SCAN+rVV10 run on TiNiCuIn intermetallic (space group F-43m) finished: volume = 14.1 Å³ per atom